PBE0-D3(BJ)//ωB97X-D3(BJ) gives the gas-phase dissociative ionization e⁻ + ScH(iPr)2 → ScH(iPr)⁺ + iPr + 2 e⁻ (remark: not checked against measurements) a thermochemical threshold energy at 0 K of 8.21 eV. PBE0-D3(BJ)//ωB97X-D3(BJ) predicts that the gas-phase dissociative ionization e⁻ + AsMe2(tBu) → AsMe(tBu) + CH3⁺ + 2 e⁻ (remark: not checked against measurements) has a thermochemical threshold energy at 0 K of 12.69 eV. ωB97M-V//ωB97X-D3(BJ) predicts that the gas-phase dissociative electron attachment e⁻ + SbH2(OSiMe3) → SbH2 + OSiMe3⁻ (remark: not checked against measurements) has a thermochemical threshold energy at 0 K of 0.48 eV. PBE0-D3(BJ)//ωB97X-D3(BJ) gives the gas-phase dissociative electron attachment e⁻ + Mo(CO)(PMe3) → Mo(PMe3)⁻ (as loosely held pieces) + CO (remark: not checked against measurements) a thermochemical threshold energy at 0 K of 1.64 eV. CCSD(T)//ωB97X-D3(BJ) gives e⁻ + Ti(allyl)Cl₃ → TiCl₃⁺ + allyl + 2 e⁻ (gas-phase DI) (remark: not checked against measurements; some of this molecule's thresholds have a large triples correction) a thermochemical threshold energy at 0 K of 10.89 eV. PBE0-D3(BJ)//ωB97X-D3(BJ) gives the gas-phase dissociative ionization e⁻ + CoCp(CO)(NCMe) → CoCp(CO)⁺ + MeCN + 2 e⁻ (NCMe: acetonitrile) (remark: not checked against measurements; a ground state's spin is unsure) a thermochemical threshold energy at 0 K of 7.72 eV. r2SCAN-D4//ωB97X-D3(BJ) gives the gas-phase ion-pair formation e⁻ + Rh(NMe2)3 → Rh(NMe2)2⁻ + NMe2⁺ (rearranged) + e⁻ (remark: not checked against measurements; a ground state's spin is unsure) a thermochemical threshold energy at 0 K of 7.54 eV. CCSD(T)//ωB97X-D3(BJ) predicts that the gas-phase dissociative ionization e⁻ + Ta(vinyl)F4 → Ta(vinyl)F3 + F⁺ + 2 e⁻ (remark: not checked against measurements) has a thermochemical threshold energy at 0 K of 23.45 eV.